non-crystalline SiO2 with 4.1 F atoms per square nanometre, ligand transfer F* + HBr → Br* + HF, which hands Br to a top Si atom (originally bonded to 3 O and 1 F), in-plane supercell area: 1.45 nm2 by transition-state theory on rev-vdW-DF2//r2SCAN+rVV10 (remark: r2SCAN+rVV10 missed its lab check on barriers; one patch of a glass that a learned potential made; the surface is metastable, as it has a lower form) -> log10 of the rate of crossing the barrier in s⁻¹ (from the gas at 1 Torr, per free site, 150 °C) -16.1, log10 of the rate of crossing the barrier in s⁻¹ (from the gas at 1 Torr, per free site, 250 °C) -12.5, log10 of the rate of crossing the barrier in s⁻¹ (from the gas at 1 Torr, per free site, 350 °C) -10.1, log10 of the rate constant of crossing the barrier in s⁻¹ (from the adsorbed state, 150 °C) -9.8, log10 of the rate constant of crossing the barrier in s⁻¹ (from the adsorbed state, 250 °C) -5.8, log10 of the rate constant of crossing the barrier in s⁻¹ (from the adsorbed state, 350 °C) -3.0
Ge(111) with every top Ge atom bearing a single H, etch step (*Ge)3GeCl + HF(g) → (*Ge)2GeClF + *GeH (HF breaking the Ge-Ge back bond), in-plane supercell area: 1.25 nm2 by transition-state theory on ωB97M-V//r2SCAN+rVV10 (remark: r2SCAN+rVV10 missed its lab check on barriers) -> log10 of the rate of crossing the barrier in s⁻¹ (from the gas at 1 Torr, per free site, 25 °C) -31.5, log10 of the rate of crossing the barrier in s⁻¹ (from the gas at 1 Torr, per free site, 250 °C) -16.8, log10 of the rate of crossing the barrier in s⁻¹ (from the gas at 1 Torr, per free site, 600 °C) -8.8, log10 of the rate constant of crossing the barrier in s⁻¹ (from the adsorbed state, 25 °C) -26.2, log10 of the rate constant of crossing the barrier in s⁻¹ (from the adsorbed state, 250 °C) -9.9
H-covered Si(001)-2×1, reaction SiCl4(g) + H* → SiCl3* + HCl(g) (exchange with a surface group; the two bonds swap partners) at a surface Si atom, 2.36 nm² cell by transition-state theory on HSE06-D3(BJ)//r2SCAN+rVV10 (remark: not checked against measurements; another reaction may be faster) -> log10 of the rate of crossing the barrier in s⁻¹ (from the gas at 1 Torr, per free site, 400 °C) -9.4, log10 of the rate of crossing the barrier in s⁻¹ (from the gas at 1 Torr, per free site, 600 °C) -6.6, log10 of the rate of crossing the barrier in s⁻¹ (from the gas at 1 Torr, per free site, 800 °C) -4.8, log10 of the rate of crossing the barrier in s⁻¹ (from the gas at 1 Torr, per free site, 1000 °C) -3.5, log10 of the rate constant of crossing the barrier in s⁻¹ (from the adsorbed state, 400 °C) -1.6, log10 of the rate constant of crossing the barrier in s⁻¹ (from the adsorbed state, 600 °C) 1.8